* Ba2AuCu (Fm-3m), (110) surface, 5.5 Å film: DFT (r2SCAN) (remark: doubtful) near-Fermi-level density of states (DOS, window half-width ≈ 0.2 eV) 0.950 states/eV per atom
* (11-20)-oriented trigonal BeZn2Te3 surface (No. 156), 4.2 Å thick film: hybrid DFT (HSE06) mean nearest-neighbor separation 2.468 Å, extent of the slab's atomic coordinates along the surface normal 2.740 Å, smallest interatomic separation 2.349 Å
* Al3As2Sb (P63mc), Sn substituting for As (site 1 of 2), 1 in 16: hybrid DFT (HSE06) calculated largest eigenvalue gap in the neighborhood of the Fermi level 1.147 eV, calculated energy separation between the highest filled and lowest empty states 0.000 eV
* NpB12 (Fm-3m), (001) surface, 11.1 Å film: DFT-PBEsol electron work function 5.1 eV
* MgAg3Ga3, (10-11) thin film, roughly 13 angstroms thick, using the ordered phase's crystallographic axes: SOGGA (remark: doubtful) near-Fermi-level density of states (DOS, window half-width ≈ 0.2 eV) 0.270 states/eV per atom
* BaVNiAs2 (I-4m2), (100) surface, 7.9 Å film: DFT-PBEsol surface energy per unit area 1.1 J/m^2
* tetragonal CsFeF4 (No. 129): LAK (remark: not the ground state) maximum local spin moment 4.325 Bohr magnetons
* NiAu2 (C2/m), (001) surface, 20.1 Å film: hybrid DFT (HSE06) (remark: doubtful: it includes the strain energy of another functional's geometry) surface energy per unit area 0.8 J/m^2
* NaSr2LaS4 (P2/m), neutral Sr vacancy (site 1 of 2), 32-atom cell: N12 (remark: doubtful: the moment doesn't fit the electron count, so bands are partly filled on this k-mesh) total magnetization of the cell 1.642 Bohr magnetons, maximum local spin moment 0.231 Bohr magnetons
* hexagonal Ti5Pt3 (No. 193), neutral vacant Ti site (Va_Ti) (8-fold site), Ti-rich limit, 32-atom supercell: DFT (r2SCAN) ΔE_f 1.6 eV
* hexagonal Y2Ir3Ga (No. 194), neutral antisite Y on the Ir sublattice (Y_Ir), relative to the pure elements, supercell of 36 atoms: DFT (r2SCAN) ΔE_f 2.5 eV
* rhombohedral YZr3Al8 (No. 160), Na on the Zr site (Na_Zr) (next to 12 Al and 4 Zr), 1/12 substitution: HISS near-Fermi-level density of states (DOS, window half-width ≈ 0.4 eV) 0.293 states/eV per atom